Calculated properties

r²SCAN predicts that VWB4 in Pmmm (1 + 1 superlattice) has a mean separation ⟨d⟩ between tungsten and its 12 closest neighbors of 2.357 angstrom.
MS1 predicts that CdRu2Y3 in P4/mmm (remark: doubtful: it includes the strain energy of another functional's geometry) has an E_form of -0.4 eV atom⁻¹.
rVV10 gives S2Se2TiZr in P21/m (periodic 2/2 multilayer) a volume of 23 Å^3/atom.
HSE06 predicts that lanthanum lutetium oxide in P2/m (periodic 1/1 multilayer) has a volume of 15 Å^3/atom.
PET-OMAD-S (machine-learned potential) predicts that Al6BiSbTe4 in P4/nmm (2 + 2 superlattice) has an E_form of -0.1 eV atom⁻¹.
r²SCAN gives InNb4Pd in Cmmm an electronic DOS in a window of about ±0.4 eV centered on the Fermi energy of 0.684 states/eV per atom.
LDA predicts that CoPdSi2 in P21 (remark: doubtful: it includes the strain energy of another functional's geometry) has an E_form of -0.5 eV atom⁻¹.
MACE-MPA-0 (machine-learned potential) gives AuCdY4Zn2 in Pmm2 (periodic 1/1 multilayer) a volume of 24 Å^3/atom.
PET-OMat-S (machine-learned potential) predicts that HfIn6Zr in I4mm (periodic 1/1 multilayer) has an E_form of -0.2 eV atom⁻¹.
r²SCAN+rVV10 gives a 2D sheet of In2SSe (bilayer, parallel stacking, S over Se) (remark: doubtful) an ionisation energy of 6.1 eV.
r²SCAN gives Ag2AuPt in R-3m (periodic 1/1 multilayer) an electronic DOS in a window of about ±0.4 eV centered on the Fermi energy of 0.318 states/eV per atom.
HSE06 predicts that Pd2AlGa in P4/mmm (1 + 1 superlattice) has a bulk modulus B_0 of 159 GPa.
WC gives AgAuPt6 in P4/mmm (periodic 1/1 multilayer) a calculated bandgap of 0.0 eV.
RPA@r²SCAN gives GaIrRuTi in F-43m (periodic 1/1 multilayer) an E_form of -0.8 eV atom⁻¹.
HSE06 gives Cr2As in Fm-3m (remark: not the ground state) a calculated bandgap of 0.0 eV.
r²SCAN predicts that CoIn4Rh in Pmmm (periodic 1/1 multilayer) has a mean separation ⟨d⟩ between cobalt and its 10 closest neighbors of 2.734 angstrom.